compound & symmetry & theory & total magnetic moment per atom [μB/atom] \\
\hline
CoCu2 & P-3m1, No. 164 & TPSS & 0.5 \\
Na2MnF4 & I4/mmm, No. 139 & LDA & 0.0 \\